Q: What does hybrid DFT (HSE06) give for C9H9BrO3 (space group P2_1)?
A: The calculated band gap is 4.60 eV.

Q: What does hybrid DFT (HSE06) give for Li2MgSiSe4 (space group Pmn2_1)?
A: The calculated band gap is 3.48 eV.